Relaxed structures from a DFT study of interstitial B at the coincidence interface of C54 TiSi2(001) with N-terminated TiN(111)

They can include metastable forms and reference structures, such as a clean host or a free molecule. Learned potentials proposed many of the starting structures, and made any amorphous part.

A periodic cell (BN76Si80Ti97), relaxed in r2SCAN with the first 59 atoms held:
254
Lattice="11.873 4.1324 0 2.3153 12.3972 0 0.3063 0.0938 21.0042" pbc="T T T"
Ti 1.578 0.713 17.341
Ti 7.681 5.336 17.333
Ti 9.275 7.725 17.336
Ti 6.421 7.929 17.324
Ti 3.5 8.15 17.324
Ti 5.175 10.5 17.3
Ti 6.746 12.921 17.267
Ti 6.043 2.951 17.36
Ti 3.167 3.127 17.389
Ti 10.599 5.1 17.385
Ti 4.798 5.538 17.368
Ti 1.856 5.755 17.435
Ti 12.162 7.48 17.368
Ti 10.864 10.109 17.398
Ti 7.993 10.312 17.367
Ti 2.295 10.737 17.427
Ti 12.488 12.507 17.434
Ti 9.603 12.75 17.401
Ti 11.27 15.127 17.386
N 4.554 2.164 18.408
N 10.671 6.753 18.432
N 7.794 7.007 18.414
N 2.052 7.411 18.446
N 1.678 2.338 18.463
N 6.182 4.607 18.523
N 6.521 9.55 18.486
N 5.36 12.186 18.52
N 9.073 4.479 18.644
N 9.327 9.389 18.632
N 3.772 9.729 18.599
N 10.901 11.841 18.568
N 8.017 12.063 18.587
N 9.78 14.42 18.577
N 14.333 16.489 18.624
N 12.162 9.112 18.674
N 12.675 14.261 18.685
N 3.288 4.793 19.037
N 4.884 7.175 19.005
Ti 4.228 11.303 19.947
Si 6.691 12.444 19.869
Si 4.202 8.616 19.964
Ti 9.151 11.1 19.983
Si 9.044 5.598 20.117
Ti 6.818 7.095 20.14
Ti 11.35 15.359 20.13
Si 1.913 1.937 20.195
Ti 4.386 2.995 20.168
Si 6.701 4.378 20.225
Si 4.327 5.831 20.167
Ti 11.506 7.205 20.189
Si 9.211 8.439 20.199
Si 6.61 9.917 20.213
Si 9.079 14.273 20.209
Si 11.72 4.642 20.271
Ti 1.909 7.104 20.342
Si 11.635 9.757 20.302
Si 11.436 12.152 20.262
Si 13.279 13.705 20.264
Si 2.072 4.324 20.4
Ti 2.791 9.061 1.203
Si 7.553 11.816 1.226
Ti 5.239 13.246 1.175
Ti 9.976 4.943 1.288
Ti 5.228 4.989 1.305
Si 5.194 7.708 1.306
Ti 7.588 9.062 1.253
Si 9.974 10.435 1.341
Si 5.21 10.572 1.272
Si 2.757 11.772 1.276
Ti 9.937 13.198 1.273
Si 12.345 14.675 1.333
Si 5.275 2.241 1.402
Si 0.553 2.262 1.408
Si 7.548 3.545 1.371
Si 2.89 3.592 1.396
Si 2.927 6.327 1.361
Si 7.679 6.352 1.368
Si 9.939 7.646 1.383
Ti 12.396 9.091 1.451
Si 12.279 11.765 1.499
Ti 0.491 0.8 3.448
Si 2.884 2.198 3.429
Si 2.807 7.694 3.443
Ti 5.213 9.114 3.402
Si 2.877 10.478 3.425
Si 7.623 10.486 3.373
Si 5.144 11.858 3.374
Si 5.177 3.562 3.495
Si 9.914 3.56 3.488
Ti 2.836 4.974 3.512
Ti 7.593 4.951 3.52
Si 10.008 6.337 3.489
Si 5.255 6.391 3.482
Si 7.588 7.668 3.454
Si 12.283 7.681 3.516
Ti 9.977 9.068 3.485
Si 9.951 11.792 3.484
Ti 7.547 13.205 3.48
Ti 12.306 13.252 3.481
Si 9.956 14.621 3.49
Si 12.383 10.508 3.569
Si 6.449 8.417 5.517
Si 1.799 8.596 5.513
Si 4.028 9.802 5.55
Si 8.76 9.794 5.547
Ti 6.418 11.213 5.491
Si 4.063 12.555 5.542
Si 3.97 1.589 5.607
Ti 1.621 2.877 5.568
Si 8.823 4.258 5.644
Si 1.544 5.495 5.63
Si 11.135 5.493 5.562
Si 6.315 5.591 5.638
Si 11.191 8.505 5.641
Si 8.82 12.555 5.61
Si 11.107 13.88 5.649
Ti 13.518 15.285 5.629
Ti 6.38 2.895 5.71
Si 4.028 4.284 5.655
Ti 8.818 7.002 5.674
Ti 4.011 7.081 5.685
Ti 11.17 11.111 5.73
Si 1.787 7.193 7.435
Si 11.109 6.876 7.492
Si 6.32 9.769 7.525
Si 2.509 1.687 7.633
Si 8.415 8.542 7.629
Ti 6.334 7.057 7.717
Ti 8.749 11.061 7.726
Ti 3.994 11.251 7.704
Si 4.7 3.043 7.804
Si 11.226 4.126 7.797
Si 3.766 5.648 7.778
Si 8.767 5.555 7.834
Si 11.038 12.614 7.775
Si 8.815 13.765 7.83
Si 13.377 13.931 7.778
Ti 11.116 15.274 7.828
Si 1.649 3.986 7.865
Si 6.651 4.454 7.911
Si 4.254 8.616 7.916
Si 6.459 12.158 7.94
Si 11.463 10.276 8.316
Si 9.662 9.267 9.51
Si 8.088 7.007 9.556
Si 3.104 9.764 9.601
B 2.886 12.059 9.582
Si 4.944 12.721 9.636
Ti 1.888 5.782 9.832
Ti 3.162 3.009 9.918
Ti 10.407 5.133 9.941
Si 5.776 8.196 9.868
Si 7.51 10.793 9.88
Ti 12.591 12.543 9.88
Ti 6.107 2.899 10.021
Ti 4.965 5.521 9.988
Ti 12.071 7.599 9.961
Ti 9.691 12.632 9.999
Si 11.318 15.132 10.279
N 6.566 9.547 10.786
N 14.269 16.527 10.934
N 3.338 4.829 11.024
N 4.589 2.214 11.137
N 1.649 2.465 11.122
N 10.686 6.737 11.124
N 5.002 7.231 11.125
N 2.008 7.408 11.093
N 12.325 9.146 11.136
N 8.123 11.901 11.121
N 9.088 4.278 11.209
N 6.215 4.563 11.169
N 9.405 9.374 11.231
N 11.032 11.816 11.188
N 12.54 14.189 11.204
N 9.839 14.377 11.16
N 7.843 6.971 11.251
N 3.626 9.795 11.258
N 5.253 12.197 11.261
Ti 3.08 1.518 12.336
Ti 1.87 4.128 12.345
Ti 12.129 5.828 12.312
Ti 3.36 6.51 12.264
Ti 10.831 8.396 12.339
Ti 2.102 9.038 12.341
Ti 12.345 10.8 12.303
Ti 3.745 11.48 12.34
Ti 8.21 13.65 12.334
Ti 7.527 3.676 12.417
Ti 4.651 3.911 12.381
Ti 9.249 6.021 12.357
Ti 6.336 6.209 12.395
Ti 7.938 8.634 12.372
Ti 4.983 8.861 12.402
Ti 9.56 11.019 12.388
Ti 6.621 11.305 12.398
Ti 11.102 13.417 12.48
Ti 12.814 15.796 12.454
N 1.568 0.753 13.613
N 6.052 2.925 13.624
N 3.174 3.152 13.63
N 10.602 5.095 13.609
N 7.707 5.307 13.642
N 4.785 5.55 13.614
N 1.912 5.77 13.612
N 12.199 7.496 13.601
N 9.304 7.701 13.611
N 6.409 7.922 13.598
N 3.513 8.132 13.6
N 10.913 10.085 13.643
N 8.02 10.306 13.596
N 5.131 10.53 13.594
N 2.273 10.722 13.637
N 12.511 12.477 13.644
N 9.615 12.705 13.643
N 6.745 12.936 13.615
N 11.277 15.104 13.674
Ti 4.563 2.221 14.849
Ti 7.769 6.974 14.847
Ti 4.918 7.189 14.845
Ti 8.151 11.96 14.847
Ti 5.236 12.186 14.827
Ti 1.67 2.43 14.87
Ti 11.932 4.15 14.902
Ti 9.081 4.37 14.88
Ti 6.178 4.587 14.922
Ti 3.306 4.817 14.888
Ti 10.673 6.749 14.868
Ti 2.035 7.397 14.909
Ti 12.289 9.16 14.886
Ti 9.4 9.385 14.857
Ti 6.521 9.584 14.856
Ti 3.634 9.824 14.856
Ti 11.026 11.767 14.934
Ti 12.658 14.155 14.917
Ti 9.778 14.382 14.894
N 3.058 1.488 16.077
N 7.575 3.646 16.126
N 4.665 3.877 16.129
N 1.798 4.097 16.133
N 12.068 5.816 16.111
N 9.186 6.043 16.12
N 6.272 6.25 16.114
N 3.402 6.465 16.146
N 10.789 8.45 16.109
N 7.893 8.649 16.082
N 5.021 8.844 16.073
N 2.138 9.072 16.15
N 9.504 11.052 16.149
N 6.64 11.25 16.052
N 3.768 11.459 16.123
N 8.26 13.669 16.085
N 12.4 10.823 16.166
N 11.134 13.446 16.16
N 12.775 15.818 16.152

A periodic cell (N76Si80Ti97), relaxed in r2SCAN with the first 59 atoms held:
253
Lattice="11.873 4.1324 0 2.3153 12.3972 0 0.3063 0.0938 21.0042" pbc="T T T"
Ti 1.578 0.713 17.341
Ti 7.681 5.336 17.333
Ti 9.275 7.725 17.336
Ti 6.421 7.929 17.324
Ti 3.5 8.15 17.324
Ti 5.175 10.5 17.3
Ti 6.746 12.921 17.267
Ti 6.043 2.951 17.36
Ti 3.167 3.127 17.389
Ti 10.599 5.1 17.385
Ti 4.798 5.538 17.368
Ti 1.856 5.755 17.435
Ti 12.162 7.48 17.368
Ti 10.864 10.109 17.398
Ti 7.993 10.312 17.367
Ti 2.295 10.737 17.427
Ti 12.488 12.507 17.434
Ti 9.603 12.75 17.401
Ti 11.27 15.127 17.386
N 4.554 2.164 18.408
N 10.671 6.753 18.432
N 7.794 7.007 18.414
N 2.052 7.411 18.446
N 1.678 2.338 18.463
N 6.182 4.607 18.523
N 6.521 9.55 18.486
N 5.36 12.186 18.52
N 9.073 4.479 18.644
N 9.327 9.389 18.632
N 3.772 9.729 18.599
N 10.901 11.841 18.568
N 8.017 12.063 18.587
N 9.78 14.42 18.577
N 14.333 16.489 18.624
N 12.162 9.112 18.674
N 12.675 14.261 18.685
N 3.288 4.793 19.037
N 4.884 7.175 19.005
Ti 4.228 11.303 19.947
Si 6.691 12.444 19.869
Si 4.202 8.616 19.964
Ti 9.151 11.1 19.983
Si 9.044 5.598 20.117
Ti 6.818 7.095 20.14
Ti 11.35 15.359 20.13
Si 1.913 1.937 20.195
Ti 4.386 2.995 20.168
Si 6.701 4.378 20.225
Si 4.327 5.831 20.167
Ti 11.506 7.205 20.189
Si 9.211 8.439 20.199
Si 6.61 9.917 20.213
Si 9.079 14.273 20.209
Si 11.72 4.642 20.271
Ti 1.909 7.104 20.342
Si 11.635 9.757 20.302
Si 11.436 12.152 20.262
Si 13.279 13.705 20.264
Si 2.072 4.324 20.4
Ti 2.79 9.05 1.198
Ti 7.586 9.053 1.248
Si 7.556 11.81 1.222
Ti 5.241 13.241 1.168
Ti 9.976 4.934 1.285
Ti 5.227 4.978 1.305
Si 5.193 7.694 1.298
Si 9.973 10.427 1.338
Si 5.204 10.563 1.261
Si 2.757 11.763 1.269
Ti 9.937 13.189 1.273
Si 12.342 14.666 1.336
Si 5.273 2.237 1.4
Si 0.553 2.257 1.405
Si 7.548 3.535 1.369
Si 2.886 3.58 1.4
Si 2.925 6.314 1.364
Si 7.68 6.341 1.361
Si 9.939 7.635 1.381
Ti 12.393 9.079 1.456
Si 12.28 11.752 1.503
Ti 0.498 0.793 3.431
Si 2.905 2.188 3.439
Si 2.814 7.686 3.446
Si 7.604 7.656 3.445
Ti 5.23 9.1 3.382
Si 2.885 10.467 3.409
Si 7.645 10.475 3.36
Si 5.166 11.85 3.353
Si 5.183 3.548 3.501
Si 9.918 3.55 3.489
Ti 7.598 4.937 3.509
Ti 2.85 4.958 3.52
Si 10.018 6.33 3.479
Si 5.266 6.377 3.474
Si 12.306 7.657 3.532
Ti 9.999 9.054 3.477
Si 9.973 11.78 3.485
Ti 7.566 13.194 3.47
Ti 12.324 13.239 3.486
Si 9.967 14.608 3.493
Si 12.403 10.49 3.575
Si 6.464 8.393 5.495
Si 1.824 8.591 5.527
Si 4.041 9.776 5.514
Si 8.783 9.774 5.537
Ti 6.434 11.193 5.474
Si 4.086 12.542 5.492
Si 3.967 1.523 5.626
Ti 1.639 2.836 5.612
Si 8.822 4.247 5.641
Si 1.569 5.479 5.649
Si 11.133 5.47 5.559
Si 6.33 5.57 5.632
Si 11.204 8.483 5.635
Si 8.839 12.54 5.599
Ti 13.528 15.267 5.618
Ti 6.39 2.872 5.707
Si 4.036 4.256 5.673
Ti 8.824 6.978 5.664
Ti 4.028 7.052 5.669
Ti 11.193 11.093 5.735
Si 11.125 13.87 5.66
Si 11.126 6.883 7.483
Si 1.787 7.232 7.459
Si 6.367 9.751 7.5
Si 8.447 8.517 7.621
Ti 4.046 11.22 7.589
Si 11.277 4.195 7.742
Ti 6.361 7.042 7.698
Ti 8.801 11.041 7.711
Si 2.462 1.609 7.776
Si 4.694 3.008 7.809
Si 3.772 5.678 7.786
Si 11.068 12.609 7.777
Si 8.837 13.762 7.823
Ti 11.143 15.261 7.83
Si 1.694 3.983 7.884
Si 6.667 4.439 7.9
Si 8.81 5.529 7.855
Si 4.295 8.584 7.872
Si 6.529 12.185 7.888
Si 13.489 14.064 7.917
Si 11.484 10.262 8.33
Si 8.093 6.993 9.547
Si 9.678 9.246 9.51
Si 3.365 9.929 9.554
Si 4.844 12.404 9.569
Ti 1.89 5.798 9.83
Si 5.759 8.21 9.841
Si 7.505 10.81 9.848
Ti 3.178 3.057 9.947
Ti 12.555 12.532 9.914
Ti 6.111 2.907 10.017
Ti 10.566 5.035 10.043
Ti 4.98 5.539 9.989
Ti 12.09 7.593 9.97
Ti 9.685 12.635 9.991
Si 11.328 15.129 10.287
N 6.561 9.559 10.761
N 3.345 4.839 11.021
N 4.584 2.215 11.121
N 1.664 2.482 11.134
N 10.698 6.723 11.128
N 5.003 7.246 11.116
N 2.009 7.428 11.085
N 12.33 9.151 11.141
N 8.114 11.905 11.107
N 11.882 4.183 11.214
N 9.102 4.279 11.218
N 6.221 4.569 11.168
N 7.853 6.969 11.242
N 9.409 9.373 11.226
N 3.607 9.823 11.244
N 11.032 11.817 11.176
N 5.222 12.22 11.225
N 12.538 14.185 11.218
N 9.837 14.38 11.16
Ti 3.074 1.527 12.324
Ti 12.141 5.852 12.345
Ti 3.363 6.516 12.26
Ti 10.83 8.403 12.341
Ti 2.099 9.049 12.332
Ti 12.346 10.808 12.31
Ti 3.687 11.526 12.329
Ti 8.203 13.653 12.328
Ti 7.53 3.679 12.417
Ti 4.66 3.915 12.388
Ti 1.875 4.148 12.353
Ti 9.248 6.03 12.354
Ti 6.334 6.218 12.392
Ti 7.932 8.644 12.357
Ti 4.987 8.876 12.396
Ti 9.559 11.027 12.375
Ti 6.612 11.303 12.385
Ti 11.094 13.416 12.491
Ti 12.798 15.804 12.493
N 1.572 0.76 13.623
N 6.048 2.926 13.623
N 3.176 3.16 13.631
N 10.585 5.109 13.642
N 7.703 5.312 13.641
N 4.785 5.558 13.611
N 1.915 5.781 13.615
N 12.195 7.515 13.615
N 9.3 7.709 13.608
N 6.408 7.93 13.591
N 3.514 8.141 13.593
N 10.908 10.092 13.642
N 8.014 10.311 13.585
N 5.129 10.538 13.589
N 2.27 10.724 13.646
N 12.508 12.479 13.645
N 9.607 12.704 13.642
N 6.741 12.938 13.605
N 11.258 15.103 13.69
Ti 4.558 2.221 14.848
Ti 7.767 6.98 14.84
Ti 4.917 7.198 14.836
Ti 8.146 11.96 14.838
Ti 5.24 12.186 14.823
Ti 1.67 2.441 14.877
Ti 11.931 4.155 14.911
Ti 9.062 4.371 14.9
Ti 6.172 4.589 14.92
Ti 3.307 4.825 14.889
Ti 10.668 6.763 14.885
Ti 2.034 7.404 14.908
Ti 12.288 9.167 14.887
Ti 9.393 9.392 14.851
Ti 6.52 9.581 14.855
Ti 3.639 9.828 14.856
Ti 11.022 11.77 14.937
Ti 12.653 14.156 14.923
Ti 9.768 14.383 14.894
N 6.639 11.25 16.049
N 3.057 1.488 16.076
N 7.567 3.646 16.13
N 4.662 3.878 16.128
N 1.798 4.103 16.137
N 12.068 5.822 16.116
N 9.183 6.046 16.12
N 6.269 6.252 16.112
N 3.404 6.468 16.145
N 10.786 8.459 16.11
N 7.894 8.65 16.082
N 5.021 8.845 16.072
N 2.139 9.076 16.15
N 9.502 11.054 16.148
N 3.77 11.461 16.124
N 8.253 13.666 16.085
N 12.4 10.83 16.166
N 11.129 13.447 16.162
N 12.772 15.82 16.157

A periodic cell (BN76Si80Ti97), relaxed in r2SCAN with the first 59 atoms held:
254
Lattice="11.873 4.1324 0 2.3153 12.3972 0 0.3063 0.0938 21.0042" pbc="T T T"
Ti 1.578 0.713 17.341
Ti 7.681 5.336 17.333
Ti 9.275 7.725 17.336
Ti 6.421 7.929 17.324
Ti 3.5 8.15 17.324
Ti 5.175 10.5 17.3
Ti 6.746 12.921 17.267
Ti 6.043 2.951 17.36
Ti 3.167 3.127 17.389
Ti 10.599 5.1 17.385
Ti 4.798 5.538 17.368
Ti 1.856 5.755 17.435
Ti 12.162 7.48 17.368
Ti 10.864 10.109 17.398
Ti 7.993 10.312 17.367
Ti 2.295 10.737 17.427
Ti 12.488 12.507 17.434
Ti 9.603 12.75 17.401
Ti 11.27 15.127 17.386
N 4.554 2.164 18.408
N 10.671 6.753 18.432
N 7.794 7.007 18.414
N 2.052 7.411 18.446
N 1.678 2.338 18.463
N 6.182 4.607 18.523
N 6.521 9.55 18.486
N 5.36 12.186 18.52
N 9.073 4.479 18.644
N 9.327 9.389 18.632
N 3.772 9.729 18.599
N 10.901 11.841 18.568
N 8.017 12.063 18.587
N 9.78 14.42 18.577
N 14.333 16.489 18.624
N 12.162 9.112 18.674
N 12.675 14.261 18.685
N 3.288 4.793 19.037
N 4.884 7.175 19.005
Ti 4.228 11.303 19.947
Si 6.691 12.444 19.869
Si 4.202 8.616 19.964
Ti 9.151 11.1 19.983
Si 9.044 5.598 20.117
Ti 6.818 7.095 20.14
Ti 11.35 15.359 20.13
Si 1.913 1.937 20.195
Ti 4.386 2.995 20.168
Si 6.701 4.378 20.225
Si 4.327 5.831 20.167
Ti 11.506 7.205 20.189
Si 9.211 8.439 20.199
Si 6.61 9.917 20.213
Si 9.079 14.273 20.209
Si 11.72 4.642 20.271
Ti 1.909 7.104 20.342
Si 11.635 9.757 20.302
Si 11.436 12.152 20.262
Si 13.279 13.705 20.264
Si 2.072 4.324 20.4
Ti 2.792 9.064 1.201
Si 7.551 11.822 1.233
Ti 5.238 13.249 1.183
Ti 9.977 4.946 1.287
Ti 5.227 4.993 1.303
Si 5.193 7.714 1.3
Ti 7.587 9.072 1.256
Si 9.976 10.441 1.346
Si 5.214 10.578 1.273
Si 2.757 11.775 1.278
Ti 9.937 13.202 1.273
Si 12.344 14.674 1.334
Si 5.274 2.244 1.403
Si 0.553 2.264 1.411
Si 7.548 3.548 1.369
Si 2.889 3.596 1.397
Si 2.927 6.332 1.363
Si 7.677 6.358 1.363
Si 9.941 7.653 1.384
Ti 12.396 9.094 1.453
Si 12.277 11.768 1.502
Si 2.878 2.207 3.437
Si 2.8 7.703 3.448
Si 7.578 7.677 3.442
Ti 5.208 9.119 3.399
Si 2.887 10.481 3.424
Si 7.611 10.501 3.391
Si 5.148 11.855 3.385
Ti 0.493 0.8 3.455
Si 5.173 3.569 3.493
Si 9.911 3.563 3.484
Ti 2.828 4.979 3.51
Ti 7.587 4.955 3.511
Si 10.006 6.337 3.483
Si 5.249 6.396 3.473
Si 12.282 7.685 3.521
Ti 9.968 9.073 3.489
Si 9.941 11.8 3.488
Ti 7.544 13.215 3.486
Ti 12.305 13.257 3.49
Si 9.952 14.626 3.493
Si 12.378 10.511 3.572
Si 6.444 8.422 5.506
Si 1.804 8.603 5.524
Ti 6.409 11.243 5.542
Si 3.95 1.598 5.605
Ti 1.612 2.887 5.585
Si 4.019 4.28 5.649
Si 8.819 4.257 5.63
Si 1.55 5.511 5.64
Si 11.136 5.498 5.57
Si 6.309 5.595 5.627
Ti 8.801 7.015 5.643
Si 11.188 8.529 5.638
Si 4.025 9.805 5.557
Si 8.754 9.806 5.556
Si 4.063 12.549 5.552
Si 8.809 12.569 5.616
Ti 13.514 15.276 5.614
Ti 6.37 2.9 5.711
Ti 4.007 7.07 5.675
Ti 11.165 11.128 5.73
Si 11.104 13.887 5.66
Si 11.027 6.93 7.471
Si 1.806 7.225 7.452
Si 6.35 9.742 7.527
Si 8.452 8.525 7.635
Si 2.45 1.671 7.676
Ti 6.355 7.056 7.705
Ti 8.717 11.081 7.727
Si 4.684 3.014 7.81
Si 11.176 4.131 7.753
Si 3.768 5.645 7.787
Si 8.726 5.56 7.779
Si 4.26 8.564 7.845
Ti 4.028 11.273 7.761
Si 11.049 12.624 7.781
Si 8.823 13.775 7.83
Ti 11.121 15.279 7.834
Si 1.675 4.028 7.856
Si 6.623 4.451 7.908
Si 13.471 14.01 7.874
Si 6.399 12.146 8.084
Si 11.472 10.291 8.312
Si 0.783 0.499 9.528
Si 9.643 9.343 9.497
Si 8.075 6.983 9.557
Si 3.277 9.742 9.579
Ti 1.863 5.772 9.823
B 4.977 11.903 9.759
Ti 3.203 3.09 9.944
Ti 10.295 5.267 9.871
Ti 12.136 7.463 9.947
Si 5.748 8.205 9.85
Si 7.512 10.787 9.891
Ti 12.577 12.53 9.898
Ti 6.113 2.908 10.015
Ti 4.986 5.537 9.989
Ti 9.687 12.644 9.999
Si 11.335 15.155 10.286
N 6.573 9.53 10.793
N 3.343 4.825 11.014
N 4.584 2.204 11.11
N 1.697 2.437 11.135
N 11.943 4.186 11.113
N 10.679 6.76 11.148
N 4.999 7.234 11.124
N 2.007 7.406 11.091
N 12.336 9.114 11.131
N 8.126 11.897 11.126
N 5.24 12.146 11.111
N 9.091 4.285 11.234
N 6.22 4.564 11.173
N 9.419 9.366 11.218
N 11.036 11.82 11.179
N 12.548 14.196 11.2
N 9.845 14.386 11.158
N 7.836 6.969 11.255
N 3.613 9.79 11.267
Ti 3.083 1.481 12.283
Ti 3.362 6.499 12.257
Ti 10.844 8.405 12.326
Ti 2.099 9.042 12.344
Ti 12.349 10.799 12.299
Ti 8.214 13.646 12.326
Ti 7.524 3.673 12.421
Ti 4.663 3.897 12.397
Ti 1.871 4.122 12.351
Ti 12.127 5.84 12.37
Ti 9.242 6.029 12.372
Ti 6.337 6.212 12.397
Ti 7.937 8.633 12.362
Ti 4.991 8.852 12.406
Ti 9.569 11.025 12.385
Ti 6.633 11.277 12.399
Ti 3.735 11.466 12.36
Ti 12.839 15.821 12.432
Ti 11.103 13.422 12.482
N 1.583 0.749 13.608
N 6.053 2.917 13.623
N 3.178 3.137 13.618
N 10.601 5.1 13.623
N 7.707 5.306 13.645
N 4.783 5.546 13.612
N 1.916 5.767 13.61
N 12.203 7.508 13.611
N 9.308 7.707 13.612
N 6.413 7.92 13.6
N 3.513 8.126 13.599
N 10.914 10.086 13.64
N 8.026 10.3 13.594
N 5.136 10.526 13.589
N 2.269 10.721 13.635
N 12.51 12.47 13.641
N 9.615 12.704 13.64
N 6.745 12.926 13.598
N 11.28 15.106 13.673
Ti 4.563 2.211 14.838
Ti 7.77 6.974 14.849
Ti 4.917 7.183 14.844
Ti 8.148 11.96 14.835
Ti 5.24 12.181 14.828
Ti 1.682 2.429 14.87
Ti 11.939 4.147 14.899
Ti 9.082 4.366 14.886
Ti 6.178 4.584 14.917
Ti 3.307 4.817 14.891
Ti 10.675 6.755 14.878
Ti 2.035 7.395 14.909
Ti 12.291 9.156 14.882
Ti 9.4 9.385 14.855
Ti 6.515 9.582 14.852
Ti 3.641 9.821 14.854
Ti 11.026 11.767 14.932
Ti 12.66 14.151 14.915
Ti 9.769 14.378 14.893
N 3.06 1.484 16.075
N 7.575 3.645 16.126
N 4.666 3.872 16.124
N 1.799 4.095 16.134
N 12.072 5.816 16.112
N 9.188 6.042 16.121
N 6.272 6.248 16.115
N 3.402 6.463 16.145
N 10.788 8.454 16.111
N 7.893 8.649 16.082
N 5.022 8.84 16.074
N 2.141 9.071 16.148
N 9.503 11.053 16.147
N 6.642 11.248 16.05
N 3.771 11.457 16.124
N 8.258 13.665 16.085
N 12.4 10.824 16.166
N 11.134 13.447 16.157
N 12.777 15.817 16.153
